{"formula": "RbIn4I5", "sg": "I4/m", "case": "(100) surface, 10.9 Å film", "xc": "r2SCAN+SOC", "surface energy [J/m^2]": 0.08}
{"formula": "Co4Cu(100) surface", "sg": "I4/m", "case": "thickness t = 8.2 Å", "xc": "HSE06", "remark": "doubtful: it includes the strain energy of another functional's geometry", "surface energy [J/m^2]": 1.70}